First-principles data

crystal, system, method, remark, result
amorphous InGaZnO_x (In/Ga/Zn molar ratio 2/1/2), "random O atom, defect-free", r2SCAN with half a core hole, such values missed their lab check; a learned potential made the glass, "scatter (1σ) of the centroid of the O K-edge absorption (over 32 sites) 0.38 eV; centroid of the O K-edge absorption (over 528 to 548 eV, with 1 eV broadening, calibrated to ZnO's measured peak, mean over the 4 sites where it's bonded to 2 Ga and 1 Zn) 539.19 eV; centroid of the O K-edge absorption (over 528 to 548 eV, with 1 eV broadening, calibrated to ZnO's measured peak, mean over the 3 sites where it's bonded to 1 Ga and 3 Zn) 538.96 eV; centroid of the O K-edge absorption (over 528 to 548 eV, with 1 eV broadening, calibrated to ZnO's measured peak, mean over the 5 sites where it's bonded to 2 In and 2 Zn) 538.58 eV; centroid of the O K-edge absorption (over 528 to 548 eV, with 1 eV broadening, calibrated to ZnO's measured peak, mean over the 4 sites where it's bonded to 3 In and 1 Zn) 538.41 eV; centroid of the O K-edge absorption (over 528 to 548 eV, with 1 eV broadening, calibrated to ZnO's measured peak, mean over the 4 sites where it's bonded to 1 In, 1 Ga and 1 Zn) 538.81 eV"
low-density a-InGaZnO₄ model with ρ = 5.53 g·cm⁻³, "random O atom, defect-free", r2SCAN with a full core hole, such values missed their lab check; a learned potential made the glass, "scatter (1σ) of the centroid of the O K-edge absorption (over 32 sites) 0.19 eV; centroid of the O K-edge absorption (over 528 to 548 eV, with 1 eV broadening, calibrated to ZnO's measured peak, mean over the 4 sites where it's bonded to 2 In and 1 Ga) 538.48 eV; centroid of the O K-edge absorption (over 528 to 548 eV, with 1 eV broadening, calibrated to ZnO's measured peak, mean over the 3 sites where it's bonded to 2 In, 1 Ga and 1 Zn) 538.41 eV; centroid of the O K-edge absorption (over 528 to 548 eV, with 1 eV broadening, calibrated to ZnO's measured peak, mean over the 3 sites where it's bonded to 2 In and 2 Zn) 538.30 eV; centroid of the O K-edge absorption (over 528 to 548 eV, with 1 eV broadening, calibrated to ZnO's measured peak, mean over the 8 sites where it's bonded to 1 In, 1 Ga and 1 Zn) 538.58 eV; centroid of the O K-edge absorption (over 528 to 548 eV, with 1 eV broadening, calibrated to ZnO's measured peak, mean over the 3 sites where it's bonded to 1 In, 1 Ga and 2 Zn) 538.67 eV"
a-InGaO (In:Ga = 1:1), "random O atom, defect-free", r2SCAN with a full core hole, such values missed their lab check; a learned potential made the glass, "scatter (1σ) of the centroid of the O K-edge absorption (over 32 sites) 0.29 eV; centroid of the O K-edge absorption (over 528 to 548 eV, with 1 eV broadening, calibrated to ZnO's measured peak, mean over the 7 sites where it's bonded to 2 In and 1 Ga) 538.57 eV; centroid of the O K-edge absorption (over 528 to 548 eV, with 1 eV broadening, calibrated to ZnO's measured peak, mean over the 6 sites where it's bonded to 2 In and 2 Ga) 538.66 eV; centroid of the O K-edge absorption (over 528 to 548 eV, with 1 eV broadening, calibrated to ZnO's measured peak, mean over the 3 sites where it's bonded to 3 In) 538.19 eV; centroid of the O K-edge absorption (over 528 to 548 eV, with 1 eV broadening, calibrated to ZnO's measured peak, mean over the 5 sites where it's bonded to 3 In and 1 Ga) 538.33 eV; centroid of the O K-edge absorption (over 528 to 548 eV, with 1 eV broadening, calibrated to ZnO's measured peak, mean over the 8 sites where it's bonded to 1 In and 2 Ga) 538.78 eV"